Crystal & Case & Theory & Remark & Result \\
\hline
SiO₂ on a 4H-SiC(112̄0) substrate & C atom (bonded to 3 Si at 1.77 to 1.78 Å; 2.1 Å from the defect's centre; 2.0 Å into the 4H-SiC from the interface) at a Si vacancy (charge -3; spin moment 1 μB; 3.8 Å into the 4H-SiC from the interface) in a stack & PBEsol ΔSCF on HSE06 geometries & atoms' shifts narrowly missed their lab check; one small model of the interface; the mean of any spin-split line & shift in the carbon 1s core-electron binding energy from its mean inside the pristine 4H-SiC -2.81 eV \\
hydroxylated (1̄11) face of monoclinic-phase HfO₂ bearing 2.3 terminal and 2.3 bridging OH groups per square nanometer & C atom (bonded to 3 H and B; one of 2 alike) of intact adsorbed BMe3, surface coverage 0.76 nm⁻² & PBEsol ΔSCF on r2SCAN+rVV10 geometries & not checked against measurements & core-level C 1s binding-energy shift (relative to C bonded to 3 H and B in gaseous BMe3) -1.98 eV \\
amorphous SiO₂ surface with F at an areal density of 4.1 atoms/nm² & C atom (bonded to 3 H and O; one of 4 alike) of intact adsorbed Hf(OMe)4, surface coverage 0.69 nm⁻² & HSE06 ΔSCF on r2SCAN+rVV10 geometries & not checked against measurements; one small patch, and a learned potential made the glass; the surface is metastable, as it has a lower form; at best metastable, as a reacted form is lower & shift in carbon 1s binding energy from that of C bonded to 3 H and O in vapor-phase hafnium tetramethoxide 0.39 eV \\
amorphous Al₂O₃ with 7.2 OH groups/nm² & C atom (in a molecule with no bond to the surface; bonded to H, 2 C and Ru; C-C 1.44 to 1.52 Å, C-Ru 2.15 Å; one of 4 alike) of intact adsorbed (benzene)(1,3-cyclohexadiene)ruthenium, surface coverage 0.90 nm⁻² & HSE06 ΔSCF on r2SCAN+rVV10 geometries & not checked against measurements; one small patch, and a learned potential made the glass; the surface is metastable, as it has a lower form & core-level C 1s binding-energy shift (relative to C bonded to H, 2 C and Ru in gaseous Ru(C6H6)(chd), a mean over 4 such atoms) -0.83 eV \\